First-principles data

Calculations on YZn2Ga6 in P6/mmm with PET-OMat-S (machine-learned potential) yield a bulk modulus K of 53 GPa.

Calculations on monoclinic Pb2H6Zn in P21/c, #14 with rVV10 yield a bulk modulus K of 17 GPa.

Calculations on tetragonal Cu3Pd2Ni2Ti in P4mm, #99 with PET-OMat-S (machine-learned potential) yield a bulk modulus K of 165 GPa.

Calculations on Ta2CuCS2 in P3m1 with hybrid DFT (HSE06) yield a bulk modulus K of 163 GPa.

With DFT-PBEsol, we obtain for PbAgTeF in P4/nmm a bulk modulus K of 60 GPa.

Calculations on hcp Ru with MACE-MPA-0 (machine-learned potential) yield a bulk modulus K of 355 GPa. In the lab, it shows a bulk modulus of 320.8 GPa (300 K).

Calculations on monoclinic Pb2BiNaO6 in C2/m, #12 with MACE-MPA-0 (machine-learned potential) yield a bulk modulus K of 53 GPa.

Calculations on tetragonal Ni3Hf5 in P4/mmm, #123 with SevenNet-0 (machine-learned potential) yield a bulk modulus K of 129 GPa.

Calculations on ZnAlNSe in R3m with DFT-PBEsol yield a bulk modulus K of 110 GPa.

With MACE-MPA-0 (machine-learned potential), we obtain for monoclinic Cr2Nb2Ti3 in C2/m, #12 a bulk modulus K of 135 GPa.

Calculations on β-Y2Si2O7 with DFT-PBEsol yield a bulk modulus K of 145 GPa. Experiment gives Y2Si2O7 (γ, P21/c) a bulk modulus of 112 GPa (ceramic).

Calculations on triclinic CrZr2HfC4 in P-1, #2 (P-1 configuration) with MACE-MPA-0 (machine-learned potential) yield a bulk modulus K of 207 GPa.